According to ωB97X-D3(BJ), gaseous InBr3(py)⁺ (doublet, cation of: tribromo(pyridine)indium) has a largest Br–In–N bond angle of 111 °.